Calculated properties

Crystal	Case	Theory	Remark	σ_max (total electron-impact ionization) [Å²]
gaseous Sn(O)Me2	name: dimethyloxotin	binary-encounter-Bethe (BEB) theory on G0W0 levels//ωB97X-D3(BJ)	this method missed its lab check	12.5